Computed values

| Formula | Space group | Case | Functional | Result |
|---|---|---|---|---|
| BaPbF6 | R-3 | - | hybrid DFT (HSE06) | calculated energy band gap 5.4 eV |
| NaGaSe2 | I-42d | no spin | DFT (PBE) | ΔH$_f$ -0.9 eV per atom |
| rhombohedral CaHfN$_2$ | R$\bar{3}$m, rhombohedral | - | DFT (PBE) | volume 13 A^3/atom |
| zinc blende BeSe | - | - | r²SCAN+rVV10 | lowest zone-center optical phonon frequency 502 cm-1; frequency of the highest optical mode at the Γ point (LO–TO splitting included) 579 cm-1 |